Task: estimate the PET-OMat-S (machine-learned potential) result for Ge3Hf3N8 (P-6).
Answer: lowest zone-center optical phonon frequency (negative if imaginary) -150.6 1/cm

Q: What does revPBE give for In2NP (P-4m2)?
A: The formation energy from the elements is 0.05 eV per atom.

Task: estimate the DFT-r2SCAN result for Ba2BiNbO6 (P4/mmm) (under an applied pressure of 10 GPa).
Answer: volume change -6.572 %

Q: What does revPBE give for cobalt(II,III) sulfide (Fd-3m) (uniaxial strain ∥ [001]: +1.5%)?
A: The theoretical energy gap is 0.00 eV.